Calculated properties

Interstitial F in rhombohedral BaTiO3 (R3m) was studied in hybrid DFT (HSE06) (remark: the guest may have taken a host atom's site; this charge state isn't settled), where its minimum F–Ti interatomic distance in charge state +3 equals 2.04 angstrom.

gas-phase negative ion formation via e⁻ + CdF2 → CdF⁻ + F was studied in B2GP-PLYP-D3(BJ)//ωB97X-D3(BJ) (remark: not checked against measurements), where its thermodynamic threshold (T = 0 K) equals 2.21 eV.

Ru (P63/mmc) (under a constant hydrostatic pressure of 8 GPa, in tension along [2-1-10], other stresses relaxed, stress and strain counted from the hydrostatic state) was studied in DFT (r2SCAN), where its deformation enthalpy at 13.8% elongation equals 257.9 meV/atom and its deformation enthalpy at 15% elongation equals 288.5 meV/atom.

the C2H4 adsorbate on the Al termination of θ-CuAl2(001) with an existing adlayer of 4.1 C2H5 per nm² (1.46 nm² of surface per periodic cell) was studied in RPBE//rev-vdW-DF2 (remark: the same calculation in rev-vdW-DF2 missed its lab check on clean surfaces; the surface itself rearranges), where its energy of adsorption (negative = exothermic) equals -0.20 eV and its adsorption energy difference from the bare surface (positive if weaker) equals 0.49 eV.

a two-atom system of uncharged Y and Bi in free space (spin treatment: unrestricted, state: lowest found) was studied in scalar-relativistic r2SCAN, where its difference between the numbers of majority- and minority-spin electrons at 0.35 Å equals 0.00, its difference between the numbers of majority- and minority-spin electrons at 0.4 Å equals 2, its difference between the numbers of majority- and minority-spin electrons at 0.45 Å equals 6, its difference between the numbers of majority- and minority-spin electrons at 0.5 Å equals 4, its difference between the numbers of majority- and minority-spin electrons at 0.6 Å equals 2 and its difference between the numbers of majority- and minority-spin electrons at 0.7 Å equals 2.

the gas-phase dissociative ionization e⁻ + GaH2(OH2) → GaH(OH2)⁺ + H + 2 e⁻ was studied in B2GP-PLYP-D3(BJ)//ωB97X-D3(BJ) (remark: not checked against measurements), where its thermodynamic threshold (T = 0 K) equals 9.02 eV.

Pd on the Si site in beta-silicon nitride (#176) (most stable configuration of each charge state) was studied in DD-r2SCAN (remark: the spin is unsure; not checked against measurements), where its (-/2-) defect level above the top of the valence band equals 3.21 eV, its pressure coefficient of ε(-1/-2) − EV equals 12 meV/GPa and its pressure dependence of the (-1/-2) level depth below EC, d(EC − ET)/dP equals 2 meV/GPa.

An O atom (bonded to 2 In and 2 Ga; 3.53 Å from the defect) at interstitial H (charge -1; as a hydroxyl; nearest metals In at 2.4 Å, In at 2.5 Å, In at 2.6 Å, Ga at 2.9 Å and In at 2.9 Å) in a-InGaO (In:Ga = 3:1) was studied in DFT (r2SCAN) (remark: such values missed their lab check; a learned potential made the glass; it may ionize in a larger cell; metals trap two of the electrons, and in HSE06 such forms are almost never as stable as charge +1), where its C_Q(¹⁷O) equals -3.58 MHz and its EFG asymmetry parameter η equals 0.39.

the dissociation of TiCl2(OH) into TiCl(OH) and Cl in the gas phase was studied in PBE0-D3(BJ)//ωB97X-D3(BJ) (remark: not checked against measurements), where its bond cleavage energy at 0 K equals 4.67 eV.

Within scalar-relativistic r2SCAN, a two-atom system of uncharged Ni and In in free space (spin treatment: unrestricted, state: lowest found) is found to have a ⟨S²⟩ value at R = 0.7 Å of 0.76, a ⟨S²⟩ value at R = 0.8 Å of 3.76, a ⟨S²⟩ value at R = 0.9 Å of 3.76, a ⟨S²⟩ value at R = 1 Å of 3.77, a ⟨S²⟩ value at R = 1.1 Å of 3.77 and a ⟨S²⟩ value at R = 1.2 Å of 0.79.

Within harmonic transition-state theory on r2SCAN+rVV10//rev-vdW-DF2, AlHCl2* dissociation to AlHCl* + Cl* on the CoAl(110) surface exposing both Al and Co (remark: the same calculation in rev-vdW-DF2 missed its lab check on barriers; the slab's lower magnetic state isn't used) is found to have a base-10 logarithm of the forward reaction rate constant in s⁻¹ at 200 °C of 12.0, a base-10 logarithm of the forward reaction rate constant in s⁻¹ at 300 °C of 12.1, a base-10 logarithm of the forward reaction rate constant in s⁻¹ at 400 °C of 12.2, a log₁₀(k_−1/s⁻¹), reverse step, per site with θ = 1 for each reacting adsorbate, T = 300 °C of 8.1 and a log10 of the reactive sticking coefficient at 300 °C of 0.0.

gaseous Co(CO)(NO)(N2)⁻ (doublet, anion of: carbonyl(dinitrogen)(nitrosyl)cobalt) was studied in ωB97X-D3(BJ), where its Co–C separation equals 1.759 angstrom, its shortest Co–N bond length (central atom to ligand) equals 1.717 angstrom, its longest Co(center)–N(ligand) distance equals 1.815 angstrom, its smallest C–Co–N bond angle equals 103 degrees, its maximum C-Co-N angle equals 130 degrees and its angle N-Co-N equals 127 degrees.

Within rev-vdW-DF2, adsorbed SiClI2 on Ni/Si-terminated NiSi(111) (remark: this method missed its lab check) is found to have a formation energy with HCl(g), SiH4(g), HI(g) and H2(g) as reference species of -3.70 eV.

Within r2SCAN+rVV10, the GaN (0001) face bearing H2O on one in four first-layer Ga atoms and OH on all the others, once it has adsorbed 5.7 HF/nm² (simulation cell with a 1.05 nm² cross-section parallel to the surface) (remark: a rebuilt layer, which a real surface needn't reach; the polar slab has an unscreened field; the starting surface has a lower form) is found to have a mean Bader charge of added F bonded to 1 Ga of -0.78 e and an average F–Ga distance for added F with 1 bonded Ga neighbours of 1.847 angstrom.

Within HSE06-D3(BJ)//r2SCAN+rVV10, the reaction EtSH → SEt* + H* (by S-H scission; EtSH = ethanethiol) on amorphous Al2O3 surface with an OH density of 7.2 nm⁻² (cell footprint 1.11 nm²) (remark: not checked against measurements; one patch of a glass that a learned potential made; the slab has a lower form) is found to have a reaction energy before product desorption, relative to the separated reactants of -0.35 eV.

CpH/Rh(111) was studied in optB88-vdW//rev-vdW-DF2 (remark: the same calculation in rev-vdW-DF2 missed its lab check), where its energy of adsorption (negative = exothermic) equals -2.19 eV and its formation energy w.r.t. CH4(g) + H2(g) equals 3.78 eV.

Within ωB97M-V/SMD//B3LYP-D4, aqueous Si-O scission with NH3 as the etching species (Si(OH)2F-OSiH3 cluster for SiO2) (associative pathway, 3 additional explicit waters, etchant concentration 1 mol/L) (remark: this method missed its lab check) is found to have a Gibbs free energy of association of the separated reactants into the reactant complex at 25 °C of 13.5 kJ mol⁻¹, a Gibbs free energy change at 25 °C from the separated reactants to transition state 1 (Si-N bond-forming step) of 38.9 kJ mol⁻¹, a free energy of intermediate 1 (adduct) at 25 °C with respect to the separated reactants of 16.4 kJ mol⁻¹, a ΔG of TS2 vs. separated reactants (Si–O formation, 25 °C) of 58.9 kJ mol⁻¹, a relative free energy at 25 °C of the adduct formed as the second intermediate, with the sum of the isolated reactants set to zero of 56.9 kJ mol⁻¹ and a ΔG(TS3, 3 H transfers) vs. separated reactants at 25 °C of 92.6 kJ mol⁻¹.

the gas-phase reaction Zr(NEtMe)(OMe)3 → Zr(NHMe)(OMe)3 + C2H4 was studied in ωB97M-V//PBE0-D3(BJ) (remark: not checked against measurements), where its HTS − H_reactants at 298 K, single step equals 278.9 kJ mol⁻¹, its one-step activation free energy at 298 K and 1 bar equals 275 kJ mol⁻¹, its one-step activation free energy at 500 K and 1 bar equals 272 kJ mol⁻¹ and its one-step activation free energy at 700 K and 1 bar equals 270 kJ mol⁻¹.

Within r2SCAN + a Boltzmann size-effect model, tetragonal CuAuSn (#139) (single-crystalline, specularity parameter p = 0, average over crystal orientations) (remark: not checked against measurements; its bulk resistivity comes from a calculation that missed its lab check) is found to have a film resistivity ρ at t = 5 nm, T = 295 K of 22.6 μΩ·cm, a film resistivity ρ at t = 10 nm, T = 295 K of 17.1 μΩ·cm, a film resistivity ρ at t = 20 nm, T = 295 K of 14.1 μΩ·cm and a film resistivity ρ at t = 50 nm, T = 295 K of 12.4 μΩ·cm.

Within r2SCAN+rVV10, a vacuum-separated HfO2 (001) slab containing 6 cation layers and constructed from the monoclinic structure (space group P21/c) (each surface carrying 2 added H2O per 26 Å²) (remark: not checked against measurements) is found to have a (d_1,2 − d_bulk)/d_bulk for cation planes numbered from the surface (mean over both sides of the slab) of 1.0 %, a (d_2,3 − d_bulk)/d_bulk for cation planes numbered from the surface (mean over both sides of the slab) of 0.0 % and a (d_3,4 − d_bulk)/d_bulk for cation planes numbered from the surface (mean over both sides of the slab) of 0.1 %.

A C atom (bonded to 2 C and N) of intact adsorbed aniline on bare RuAl(110) (coverage 1.00 per nm²) was studied in r2SCAN on r2SCAN+rVV10 geometries, where its Bader atomic charge q(C) in the electronic ground state equals 0.14 e, its Bader charge of C with the core hole (hole charge included) equals -0.93 e and its screening electrons gained by the adsorbate with the core hole (Bader count, which overstates charge transfer) equals 0.82.

tetragonal Zr2Ni2In (#127) (r2SCAN-relaxed structure) was studied in LAK, where its average Fermi velocity equals 4.23 ×10⁵ m/s.

Experimentally, Si (Fd-3m) has a defect level above the valence band of 0.55 eV (for Zn, double acceptor, second level) and a defect level below the conduction band of 0.55 eV (for Zn, acceptor, second (upper) level, -/2-). Substitutional Zn in silicon (spin magnetic moments of 1 and 0 μB in charge states -1 and -2, respectively) was studied in HISS (remark: this level is far from its measurements; this method missed its lab check), where its (-/2-) defect level above the top of the valence band equals 0.83 eV and its (-/2-) defect level below the bottom of the conduction band equals 0.59 eV.

The reaction Zn* + F* + Al(CH3)3(g) → Zn(CH3)* + AlF(CH3)2(g) at a top Zn atom (originally bonded to 4 F and 1 O) on fluorinated wurtzite ZnO(10-10), with 11.9 F per nm² (1.34 nm² cell) was studied in ωB97M-V//r2SCAN+rVV10 (remark: not checked against measurements; the surface is metastable, as it has a lower form), where its ΔE_rxn for the ligand-uptake step equals -0.66 eV.

An In atom (with a share of the trapped electrons; neighbours O at 2.22, 2.27, 2.29, 2.31 and 2.31 Å; nearest metal Zn at 2.68 Å; 4.77 Å from the defect) at interstitial H (charge -1; as a hydroxyl; nearest metals Zn at 2.4 Å, Zn at 2.4 Å, In at 2.7 Å, In at 2.7 Å and Ga at 2.7 Å) in In-Ga-Zn oxide (amorphous, 5:1:3 metal atomic ratio) was studied in DFT (r2SCAN) (remark: such values missed their lab check, which had only other elements; a learned potential made the glass; it may ionize in a larger cell; metals trap two of the electrons, and in HSE06 such forms are almost never as stable as charge +1), where its ¹¹⁵In quadrupolar coupling constant C_Q equals 224 MHz and its EFG asymmetry parameter η equals 0.73.

Within transition-state theory on PBE0-D3(BJ) on r2SCAN+rVV10 geometries, one H2 molecule in amorphous silicon oxyfluoride (SiOF) whose F atomic fraction is 7% (represented by Si36F8O68) (remark: not checked against measurements; the glass is a bond-switching model; uncertain by an order of magnitude or more; a real film may be far more permeable) is found to have a dilute-gas permeability at 25 °C (log10 of the value in mol/(m s Pa), median of 5 cells) of -17.2, a dilute-gas permeability at 200 °C (log10 of the value in mol/(m s Pa), median of 5 cells) of -15.5, a dilute-gas permeability at 400 °C (log10 of the value in mol/(m s Pa), median of 5 cells) of -14.6 and a dilute-gas permeability at 900 °C (log10 of the value in mol/(m s Pa), median of 5 cells) of -13.6.

Within LAK on r2SCAN geometries, a Ga atom (bonded to 4 O; 2.41 Å from the defect) at interstitial H (charge -1; as a hydroxyl; nearest metals Ga at 2.4 Å, Ga at 2.5 Å, Zn at 2.6 Å, Zn at 2.7 Å and In at 2.8 Å) in In-Ga-Zn oxide (amorphous, 1:3:2 metal atomic ratio) (remark: such values missed their lab check; a learned potential made the glass; metals trap two of the electrons, and in HSE06 such forms are almost never as stable as charge +1) is found to have a gallium-71 quadrupolar coupling C_Q of -5.7 MHz.

an antipolar Pbca ZrO2 (100) slab in vacuum (6 cation layers) (orientation given for a 10.1 × 5.3 × 5.1 Å bulk cell, uncapped film at its equilibrium in-plane lattice constants, areas referred to the as-cut film) was studied in HSE06 on r2SCAN+rVV10 geometries (remark: not checked against measurements; the k-mesh can miss a band edge), where its Eea relative to the bulk conduction-band edge (mean of both sides) equals 3.16 eV.

Ni-doped polar orthorhombic Hf0.5Zr0.5O2 (Pca2₁) with Ni on 9.38% of cation sites and charge-compensating vacancies on 4.69% of O sites (σ = 0, Zr15Hf14Ni3O61 SQS (one configuration), homogeneous P reversal through Pbcm, O anions traversing the metal planes) was studied in DFT (r2SCAN) (remark: not checked against measurements), where its polarization reversal barrier equals 162.0 meV per formula unit, its ΔE between final and initial polarization states, E_final − E_initial, with dopants kept on their original sites equals 40.7 meV per formula unit and its ½ΔP on switching, c-axis component equals 72.3 μC/cm².

breakdown of C2H5 already adsorbed on nickel (111) into CH3* and CH2* was studied in optB88-vdW//rev-vdW-DF2 (remark: not checked against measurements), where its reaction energy E_rxn, non-interacting separate adsorbates equals 0.13 eV.

amorphous Zr2Al2O7 with one added Mo atom (+1 charge state, Fermi level at the middle of the gap, averaged over supercells using the most stable site in each) was studied in DFT (r2SCAN) (remark: not checked against measurements; a learned potential made the glass), where its solution energy relative to bulk Mo equals 2.45 eV and its incorporation energy relative to an isolated Mo atom equals -3.17 eV.

A Ga atom (bonded to 4 O at 1.78 to 1.87 Å) in In-Ga-Zn oxide (amorphous, 2:3:1 metal atomic ratio) (no defects, quench #1) was studied in r2SCAN with semicore states (remark: such values missed their lab check; a learned potential made the glass), where its gallium-71 quadrupolar coupling C_Q equals -20.0 MHz.